We ran PBE on a (0001) slab of Tl6TeO6 [#148] (slab thickness = 11.2 Å) and found that its electron affinity is 2.6 eV.

When a (11-20) slab of AlBAs2 [#160] (slab thickness = 16.7 Å) is calculated with HSE06@PBE, the electron affinity is 4.1 eV.

We ran r2SCAN on a (11-20) slab of MgHg2S3 [#156] (slab thickness = 6.2 Å) and found that its electron affinity is 4.2 eV.

When a (100) slab of ordered Ga0.2Al0.8Sb [#44] (slab thickness = 4.4 Å) is calculated with HSE06, the electron affinity is 3.5 eV.

When a slab model of the (110) surface of strontium difluoride (SrF2) (film thickness ~8 Å) is calculated with PBE, the electron affinity is 1.0 eV.

When a (010) slab of Ge2N2O [#36] (slab thickness = 8.7 Å) is calculated with PBE, the electron affinity is 4.7 eV.

We ran r2SCAN on a (100) slab of LaSiGeTaO8 [#119] (slab thickness = 3.5 Å) and found that its electron affinity is 4.6 eV.

We ran PBE on a (110) slab of chalcopyrite zinc germanium diarsenide (slab thickness = 4.1 Å) and found that its electron affinity is 4.4 eV. In the lab, ZnGeAs2 (chalcopyrite, I-42d) shows an electron affinity of 4.2 eV.

When a (11-20) slab of ordered In0.4Ga0.6As0.8Sb0.2 [#160] (slab thickness = 8.4 Å) is calculated with r2SCAN, the electron affinity is 3.8 eV.

When a (001) slab of orthorhombic KO4Cl (slab thickness = 7.4 Å) is calculated with PBE+D3, the electron affinity is 1.9 eV.

We ran SCAN on a (101) film of LiMgN (about 12 Å thick, with Ag for the outermost Li) and found that its electron affinity is 2.9 eV.

When a (11-20) slab of HfSiC2 [#156] (slab thickness = 8.4 Å) is calculated with HSE06@PBE, the electron affinity is 2.2 eV.

We ran SCAN on a sheet of Sn2PbGeSe4 (remark: doubtful) and found that its electron affinity is 3.2 eV.

When a (11-20) slab of ZnSnAsSb [#160] (slab thickness = 8.5 Å) is calculated with rev-vdW-DF2, the electron affinity is 4.5 eV.

We ran r2SCAN+D3(BJ) on a 2D form of GeAsSe and found that its electron affinity is 3.7 eV.

When a (10-10) slab of ordered CuIn0.5Al0.5O2 [#164] (slab thickness = 5.3 Å) is calculated with PBEsol, the electron affinity is 4.4 eV.

We ran PBEsol on a (10-11) slab of hexagonal lanthanum oxysulphide (slab thickness = 6.2 Å) and found that its electron affinity is 1.8 eV.

When a (110) slab of rock-salt scandium(III) nitride [#225] (slab thickness = 6.4 Å) is calculated with LDA, the electron affinity is 3.0 eV.

We ran PBEsol on the (110) surface of Mn2V2O7 [C2/m] (10.0 Å film) and found that its electron affinity is 4.9 eV. In experiments on Mn2V2O7 (phase not stated), the electron affinity is 3.9 eV (intrinsically n-doped film, UPS and optical gap).

When a (001) slab of indium sesquioxide (In2O3) [#15] (slab thickness = 10.6 Å) is calculated with LDA, the electron affinity is 5.3 eV. In the lab, In2O3 (Ia-3) shows an electron affinity of 4.5 eV.

We ran PBE+D3 on a sheet of CdCl2-type CdBr2 [R-3m] (2 layers) and found that its electron affinity is 4.2 eV.

When the (11-20) surface of InGaNSb [P3m1] (7.7 Å film) is calculated with RPBE+D3, the electron affinity is 4.1 eV.

When a (11-20) slab of ordered Mg0.5Zn0.5Se [#160] (slab thickness = 4.1 Å) is calculated with PBE, the electron affinity is 3.4 eV.

We ran PBE+D3(BJ) on a (100) slab of Mg2Sn3O8 [#12] (slab thickness = 14.8 Å) and found that its electron affinity is 4.1 eV.

We ran PBE on a slab model of the (001) surface of lithium bromide (LiBr) (around 14 angstroms thick, outermost lithium swapped out for sodium) and found that its electron affinity is 0.8 eV.

We ran rSCAN on the (100) surface of Ga2AlAs3 [Imm2] (10.2 Å film) and found that its electron affinity is 4.3 eV.

We ran r2SCAN on a (110) slab of diamond (carbon) (8.8 Å film with H-terminated surfaces) and found that its electron affinity is 0.6 eV.

We ran PW91 on a (10-10) slab of wurtzite cadmium(II) telluride [#186] (slab thickness = 16.2 Å) and found that its electron affinity is 4.1 eV. When CdTe (F-43m) is measured, the electron affinity is 4.5 eV (300 K).

When the (10-10) surface of wurtzite InP [P63mc] (7.1 Å film) is calculated with PBE, the electron affinity is 3.8 eV. In experiments on InP (F-43m), the electron affinity is 4.4 eV (approximate value).

We ran PBE on a (010) slab of ordered Hf0.5Zr0.5O2 [#7] (slab thickness = 10.5 Å) and found that its electron affinity is 3.2 eV.

We ran rev-vdW-DF2 on a 2D form of GeSb2SeTe3 [#160] (1L) (remark: doubtful) and found that its electron affinity is 4.5 eV.

When a sheet of InTe [P-6m2] (1 layer) is calculated with PBE+D3(BJ), the electron affinity is 3.8 eV.